First-principles data

## Al3 Pt2 in P-3m1, 0.2 at.% Pt-rich
r2SCAN + dilute-defect thermodynamics results
remark: this method missed its lab check on diffusion in compounds
Q_eff(V_Al, ⟂ c, 300 °C) = E_f + E_m: 1.98 eV
Q_eff(V_Pt, ⟂ c, 300 °C) = E_f + E_m: 5.76 eV
Q_eff ⊥ c (300 °C, Pt antisite-vacancy pair, formation + migration): 1.97 eV
in-plane (basal) effective diffusion activation energy for interstitial Al at 300 °C, sum of formation and migration energies: 3.67 eV
in-plane (basal) effective diffusion activation energy for interstitial Pt at 300 °C, sum of formation and migration energies: 2.31 eV

## pristine Ru(0001), reaction Ru(dmbd)(CO)3 → C9H9O3Ru* + H* (by C-H scission; Ru(dmbd)(CO)3 = tricarbonyl(2,3-dimethylbutadiene)ruthenium) at a full inhibitor layer of trimethoxy(propyl)silane (bound by Si(nPr)(OMe)3 → SiC6H15O3* + ½ H2; 1.9 per nm²), lateral cell area 1.57 nm², under 10 Pa of gas
transition-state theory on optB88-vdW//r2SCAN+rVV10 results
remark: not checked against measurements; an unconfirmed saddle; the inhibitors move aside, over an unknown barrier; with estimated vibrations
Arrhenius activation energy at 250 °C, relative to the adsorbed state: 1.50 eV
log10 k_fwd (k_fwd in s⁻¹, adsorbed reactant) at 250 °C: -2.7
log10(k_rev/s⁻¹) at 250 °C: 7.8
log10 of the fraction of impinging molecules that react at 250 °C: -15.8

## Al(N)3 dangling-bond defect near the interfaces of Si3N4 with the polar faces of Al0.25Ga0.75N, 0.7 Å into the Al0.25Ga0.75N from interface 1, the metal face, (0001), of Al0.25Ga0.75N against Si3N4, total charge 0, reaction: among the atoms of Al-H + HF, a step that breaks Al-H and N-H and forms H-H
r2SCAN meta-GGA results
remark: one path at one site in one model; a more direct path may be much lower; only H's modes are counted; not checked against measurements
change in forward barrier height due to zero-point energy, for hydrogen: -0.145 eV
zero-point vibrational energy (ZPVE) correction to the forward barrier height, deuterium case: -0.103 eV
ZPE correction to the reverse activation energy (H): -0.070 eV
zero-point energy correction to the reverse barrier for deuterium: -0.049 eV
ZPE correction to ΔE_rxn with ordinary hydrogen (protium): -0.075 eV
ΔE_ZPE (reaction, D): -0.053 eV

## model ruthenium native oxide, disordered RuO2 on Ru(0001), OH density 3.8 per nm², reaction Ru(tmm)(CO)3 → Ru(tmm)(CO)2* + CO (Ru(tmm)(CO)3 = tricarbonyl(trimethylenemethane)ruthenium), 1.57 nm² periodic slab model
optB88-vdW//r2SCAN+rVV10 results
remark: not checked against measurements; its electronic state is in doubt; one patch of a glass that a learned potential made; other bonds change too
reaction energy to the fully separated products, referenced to the separated reactants: 0.43 eV

## strained Si0.75Ge0.25(001)-(2×1):H, lattice-matched in plane to Si (−1.0%), with the reaction site excluded from the H coverage, reaction Cl* + H* → HCl(g) (recombinative desorption) at the two atoms of one dimer (Si-Cl and Si-H), 2.36 nm² simulation cell
r2SCAN+rVV10 results
remark: this method missed its lab check on barriers; one random arrangement of the alloy; the saddle may be that of another motion
ΔE‡: 2.81 eV
reverse reaction barrier relative to the adsorbed product state: 0.01 eV
energetic span of the reaction path, desorption included (largest rise from any state to a later one): 3.04 eV

## Ge (germanium) in Fd-3m, Se substituting for Ge at an intrinsic stacking fault (ISF) on (111), charge state 0
r2SCAN (VASP) results
QTAIM charge of Se in the site adjacent to the fault plane: -0.5 e
closest selenium–germanium contact at the position nearest the plane of the fault: 2.637 Å
Se off-site displacement (site nearest the fault plane): 0.00 Å
Q_Bader(Se), far from the fault: -0.5 e
d_min(Se–Ge) far from the fault: 2.625 Å
Se off-site displacement (far from the fault plane): 0.00 Å

## bare α-Al2O3(0001), surface Al atom (bonded to 6 O; 0.7 Å below the adsorbate-free surface's top heavy atom) beside the adsorbed product of the step SiMe3(NMe2) → SiMe3* + NMe2*, coverage 0.73 per nm²
HSE06 ΔSCF on r2SCAN+rVV10 geometries results
remark: its lab check passed, but had no case like this; the product may have lower forms
Al 2p3/2 BE shift from the substrate signal: -0.11 eV

## pristine Mo(110), reaction MoOCl4 → MoOCl3* + Cl* at a full inhibitor layer of (dimethylamino)trimethylsilane (bound by SiMe3(NMe2) → SiC5H14N* + ½ H2; 2.0 per nm²), less one molecule per cell,, 1.54 nm² periodic slab model
rev-vdW-DF2//r2SCAN+rVV10 results
remark: not checked against measurements
reaction energy with the products still adsorbed, referenced to the separated reactants: -6.95 eV

## gas-phase dissociative electron attachment e⁻ + BCl(OiPr) → BCl + OiPr⁻
CCSD(T)//ωB97X-D3(BJ) results
remark: not checked against measurements
thermochemical threshold at 0 K: 2.30 eV

## copper adatom on graphene, unreacted adsorbed state
r2SCAN+rVV10 results
remark: this method missed its lab check
single-atom adsorption strength relative to the gas-phase atom (higher = more strongly bound): 0.62 eV

## hydrogen interstitial defect in a-In-Zn-O, In/Zn = 1/3, 153-atom model no. 3, E_F = E_CBM, chemical potential from ½H2
HSE06 (relaxed in HSE06) results
remark: a learned potential made the glass; not checked against measurements
formation energy of the energetically most favourable site, charge +1: -1.64 eV
E_form at the most stable site (q = -1, hydride only for q = -1): 0.91 eV

## C15 TaV2 in Fd-3m, r2SCAN structure
LAK + Boltzmann transport with a constant mean free path results
remark: not checked against measurements
transverse orbital magnetoresistance ratio averaged over three axes for field times mean free path of 100 T nm: 3.9 %
transverse orbital magnetoresistance ratio averaged over three axes for field times mean free path of 1000 T nm: 84 %
orbital contribution to the longitudinal magnetoresistance at Bλ = 100 T nm, averaged over x, y and z: 1.9 %
orbital contribution to the longitudinal magnetoresistance at Bλ = 1000 T nm, averaged over x, y and z: 28 %

## the aqueous cleavage of the Si-Ge bond of Si(SiH3)2(OH)-GeH3 (a cluster model of SiGe) by HF, 3 further explicit waters, etchant at 1 mol/L, associative path
r2SCAN-D4/SMD//B3LYP-D4 results
remark: this method missed its lab check; the change with temperature is unreliable; ωB97M-V's barriers for Ge and SiGe are far above those from measured etch rates
decadic logarithm of the Eyring–Polanyi rate per bond in s⁻¹ at 80 °C with etchant at 1 mol dm⁻³: 0.4

## amorphous In2O3, O atom (bonded to 4 In; 3.85 Å from the defect) at interstitial H (charge +1; as a hydroxyl; nearest metals In at 2.9 Å, In at 2.9 Å, In at 2.9 Å, In at 3.1 Å and In at 3.1 Å)
r2SCAN meta-GGA results
remark: not checked against measurements; a learned potential made the glass; without the cell's charged background, about 0.2 eV higher per unit of positive charge; with the core hole its sign may differ
initial-state O 1s core-level shift (CLS) from the mean O binding energy in the defect-free film: 0.47 eV
O 1s binding energy shift in the initial-state approximation, relative to the same atom without the defect: 0.12 eV

## homolytic cleavage of the Ti–I bond in gaseous TiI
B2GP-PLYP-D3(BJ)//ωB97X-D3(BJ) results
remark: not checked against measurements; includes a large, rough spin-orbit shift; a ground state's spin is unsure
bond dissociation energy at 0 K: 2.92 eV

## dissociation of adsorbed CH2NH2 into adsorbed CH2 and NH2 on the Si-terminated Mo3Si(110) surface
RPBE//rev-vdW-DF2 results
remark: not checked against measurements
ΔE_rxn (species adsorbed separately): -0.15 eV

## the gas-phase dissociative ionization e⁻ + WSF3 → WSF2⁺ + F + 2 e⁻
ωB97M-V//ωB97X-D3(BJ) results
remark: not checked against measurements
thermochemical threshold at 0 K: 13.67 eV

## N_Al defect 4.4 Å beneath the Al/Ir-terminated (110) surface of IrAl, N does not stay on-site when relaxed
RPBE on rescaled rev-vdW-DF2 geometries results
remark: the same calculation in rev-vdW-DF2 missed its lab check on pure metals
ΔE for host + NH3(g) → host with N in place of one Al + 3/2 H2(g) + Al(s): 6.34 eV

## short-circuited TaC(111)/AlN(0001)/TaC(111) capacitor with a wurtzite film and Ta-terminated electrodes, sharp-interface monodomain model, 8 cation planes, TaC (NaCl prototype, Fm-3m) strained to the film's in-plane cell
r2SCAN+rVV10 results
remark: this method missed its lab check; includes any change in the interface's bonding
change in the interfacial barrier E_C − E_F on ferroelectric switching (P away from minus toward the electrode): 0.88 eV
Φ_n(P away from electrode) − Φ_n(P toward electrode), scaled to a thick film: 0.91 eV
effective screening length of the electrodes: 0.030 Å

## EtOH adsorbed on amorphous SiO2 with 4.1 OH per nm², molecular adsorbate, areal density 0.69 nm⁻²
RPA@PBEsol//r2SCAN+rVV10 results
remark: the same calculation in CCSD(T)-corrected RPA+rSE missed its lab check; one small patch, and a learned potential made the glass; the surface is metastable, as it has a lower form
E_ads (negative for stable adsorption): -0.80 eV

## gas-phase reaction Ni(CO)3(PH3) → Ni(CO)3 + PH3
a collision-limit estimate on ωB97M-V//PBE0-D3(BJ) results
remark: not checked against measurements
upper-bound log10 k(p→∞) at 200 °C, with k in s⁻¹: 8.3
upper-bound log10 k(p→∞) at 300 °C, with k in s⁻¹: 9.9
upper-bound log10 k(p→∞) at 400 °C, with k in s⁻¹: 11.0

## dissociative ionization of gaseous RuCl(CO) into Ru(CO) + Cl⁺ + 2 e⁻ by electron impact
B2GP-PLYP-D3(BJ)//ωB97X-D3(BJ) results
remark: not checked against measurements; a ground state's spin is unsure
thermochemical threshold at 0 K: 16.34 eV

## hydroxylated (-111) surface of monoclinic ZrO2, with 4.5 bridging OH groups per nm², reaction [C5H13O2Si]* + HfCl4 → Cl* + [C5H13O2Si]HfCl3* at a full inhibitor layer of trimethoxy(propyl)silane (bound by Si(nPr)(OMe)3 + H* → SiC5H13O2* + CH4O; 2.3 per nm²), lateral cell area 1.33 nm², under 10 Pa of gas
transition-state theory on rev-vdW-DF2//r2SCAN+rVV10 results
remark: not checked against measurements; from a constrained structure, not a true saddle; the constraint may raise the top; with estimated vibrations
log10 k_fwd (k_fwd in s⁻¹, adsorbed reactant) at 250 °C: -0.7

## gaseous InH(OMe)⁻, singlet, anion of: hydrido(methoxo)indium
ωB97X-D3(BJ) results
In–H distance (center to ligand): 1.909 Å
distance between In and O: 2.115 Å
H–In–O interatomic angle: 93 deg

## the reaction cyclo[CH(CH2CH3)CH2CH2CH2CH2]* → cyclo[C(CH2CH3)CH2CH2CH2CH2]* + H* on Si-terminated NiSi2(111)
RPBE//rev-vdW-DF2 results
apparent activation barrier, referenced to the gas-phase reactant: 2.20 eV

## atomic F adsorbed on GaN(10-10), with one F on each top Ga and one H on each top N, adsorbate density 1.01 nm^-2
rev-vdW-DF2//r2SCAN+rVV10 results
remark: not checked against measurements; the program warned about an electronic state; a self-trapped state could be lower; the gap nearly closes, so it's sensitive to the cell and method
E_ads (negative for stable adsorption): -1.86 eV
E_ad referenced to 0.5 F2: -0.68 eV

## CH3C(C)NC* on Ni(111)
optB88-vdW//rev-vdW-DF2 results
remark: the same calculation in rev-vdW-DF2 missed its lab check
formation energy taking CH4(g), NH3(g) and H2(g) as reference states: 4.98 eV

## Si-substituted tetragonal ZrO2 (P42/nmc) with a dopant cation fraction of 12.5% and dopant clustering on neighboring sites, unstrained Zr28Si4O64 supercell
HSE06 hybrid DFT results
remark: not checked against measurements; the tetragonal cell is distorted, and is tetragonal only on average
shortest lattice parameter of the pseudocubic cell: 5.039 Å
intermediate axis length of the pseudocubic unit cell: 5.062 Å
largest of the three pseudocubic cell lengths: 5.181 Å

## amorphous In-Ga-Zn-O (In:Ga:Zn = 1:3:2), nearest metal to an H on metal at an O vacancy holding one H (charge +1)
LAK on r2SCAN geometries results
remark: such values missed their lab check; a learned potential made the glass
mean abs(C_Q) of ⁷¹Ga for 14 sites with Ga as that atom: 18.1 MHz
lowest absolute value of e²qQ/h (C_Q) for ⁷¹Ga among 14 such sites occupied by gallium: 8.0 MHz
⁷¹Ga nuclear quadrupole coupling constant C_Q (largest absolute value, 14 sites with Ga in that position): 26.7 MHz
1σ spread in the absolute ⁷¹Ga quadrupole coupling constant C_Q across 14 sites where the atom is Ga: 5.2 MHz
size of the quadrupole coupling C_Q of ⁷¹Ga (mean over the 10 sites where it's bonded to 3 O and 1 H): 18.1 MHz
size of the quadrupole coupling C_Q of ⁷¹Ga (mean over the 4 sites where it's bonded to 4 O and 1 H): 18.4 MHz

## gas-phase dissociation GaMe2(OH)⁻ → GaMe2⁻ + OH
ωB97M-V//ωB97X-D3(BJ) results
remark: not checked against measurements; the ion is at best metastable
D(0 K): 3.56 eV

## c-[C(O)CHCHCHCHCHCHCH]* + O* → c-[C(O)CCHCHCHCHCHCH]* + OH* on Cu(111)
harmonic transition-state theory on rev-vdW-DF2 results
remark: this method missed its lab check on barriers
200 °C forward rate constant per site at unit coverages, log10(k/s⁻¹): 2.9
300 °C forward rate constant per site at unit coverages, log10(k/s⁻¹): 4.8
400 °C forward rate constant per site at unit coverages, log10(k/s⁻¹): 6.1
base-10 logarithm of the per-site reverse rate constant in s⁻¹ at 300 °C and unit coverages: 6.0

## layered hexagonal (held flat) ZnO with Be on 8.33% of the cation sites, stress-free, one quasi-random Zn44Be4O48 cell
DFT (PBEsol) results
remark: not checked against measurements
energy relative to the wurtzite-type (B4) structure: 148.8 meV per formula unit